Calculated properties

r2SCAN+rVV10 predicts that the reaction O-H* + InMe3 → O-InMe2* + CH4 (first ligand exchange) on α-cristobalite SiO<sub>2</sub>(101) terminated by 4.9 non-geminal single silanol groups per nm² (lateral cell area of 1.63 nm²) has a ΔZPE‡ (transition state minus adsorbed state) of -0.09 eV, a ZPE correction to the transition state energy, referenced to the separated reactants of -0.05 eV, a ZPE(adsorbed state before reaction) − ZPE(separated reactants) of 0.04 eV and a ZPE contribution to the overall reaction energy, with reactants and products both at infinite separation of 0.04 eV. r2SCAN+rVV10 gives the reaction Te (adatom) + As (top layer) → Te (top layer) + As (adatom) (an adatom's exchange into the top layer) on adsorbate-free AlAs(110) (lateral cell area of 1.36 nm²) (remark: its electronic state is in doubt) a zero-point energy difference between transition state and initial state of -0.01 eV. r2SCAN+rVV10 predicts that the reaction O-ZnEt* + O3 → O-Zn(CH2CH2-OOOH)* (oxidant's insertion; following O-H* + ZnEt2 → O-ZnEt* + C2H6; the grafted Zn is bonded to one O and one OH of the surface) on hydroxylated wurtzite ZnO(0001) with 5.6 bridging OH/nm² (lateral cell area of 1.08 nm²) (remark: an electron probably moves on adsorption; its electronic state is in doubt; the polar slab has an unscreened field; the surface has already gained unpaired spins) has a ΔZPE‡ (transition state minus adsorbed state) of -0.15 eV and a ZPE(adsorbed state before reaction) − ZPE(separated reactants) of 0.03 eV. r2SCAN+rVV10 predicts that the reaction N2H4(g) → NH2* + NH2* (dissociative adsorption; NH2 goes to the Ga rest atom and NH2 to the Ga adatom) at an adatom and the nearest rest atom (bare Ga and bare Ga) on clean (2×2)-reconstructed GaN(0001) with gallium adatoms (lateral cell area of 1.05 nm²) has a ΔZPE‡ (transition state minus adsorbed state) of -0.11 eV, a ZPE correction to the transition state energy, referenced to the separated reactants of -0.02 eV, a ZPE(adsorbed state before reaction) − ZPE(separated reactants) of 0.09 eV and a zero-point correction to ΔE<sub>rxn</sub>, from the separated reactants to the product of -0.03 eV. r2SCAN+rVV10 predicts that the etch step (*Ge)3GeCl + H2O(g) → (*Ge)3Ge(OH) + HCl(g) (H2O replacing Cl) on Cl-covered Ge(111) with one adatom bound to each topmost Ge (1.25 nm² slab model) has a ΔZPE‡ (relative to the adsorbed state) of -0.05 eV, a zero-point energy correction to the TS energy with respect to the isolated reactants of -0.03 eV, a ΔE<sub>ZPE</sub> of adsorption into the pre-reaction state of 0.03 eV and a zero-point vibrational energy (ZPVE) correction to the reaction energy, with reactants and products at infinite separation of -0.07 eV. r2SCAN+rVV10 predicts that the etch step (*Ge)2(*GeH)SiH + HCl(g) → (*Ge)2SiHCl + *GeH2 (HCl breaking the Si-Ge dimer bond; Ge in place of three of the site's Si neighbours) on Si(100)-(2×1) surface with every surface dimer terminated by one H per atom (A = 1.18 nm² per surface cell) has a zero-point energy correction to the activation barrier, relative to the adsorbed state of -0.04 eV, a ZPE correction to the transition-state energy (vs. separated reactants) of -0.03 eV, a ZPE correction to E<sub>ads</sub> before reaction of 0.01 eV and a change in zero-point energy from the separated reactants to the product of 0.06 eV. r2SCAN+rVV10 predicts that the etch step HF(g) → F (on 3 Rh) + H (on 3 Rh) (HF breaking its H-F bond) on bare Rh(111) (0.99 nm² cell) (remark: r2SCAN+rVV10's magnetism here may be an artefact) has a zero-point energy correction to the activation barrier, relative to the adsorbed state of -0.14 eV, a ZPE correction to the transition-state energy (vs. separated reactants) of -0.12 eV, a ZPE correction to E<sub>ads</sub> before reaction of 0.02 eV and a change in zero-point energy from the separated reactants to the product of -0.05 eV. r2SCAN+rVV10 gives the etch step SF6(g) → 3 F (each on 1 Si) + SF3 (near the surface, with no covalent bond to it), where the SF3 is held as a cation (SF6 breaking its S-F bond) on clean CoSi<sub>2</sub>(111) surface terminated by a Si-Co-Si trilayer (A = 1.10 nm² per surface cell) a zero-point energy correction to the activation barrier, relative to the adsorbed state of -0.09 eV, a ZPE correction to the transition-state energy (vs. separated reactants) of -0.08 eV, a ZPE correction to E<sub>ads</sub> before reaction of 0 eV and a change in zero-point energy from the separated reactants to the product of -0.09 eV.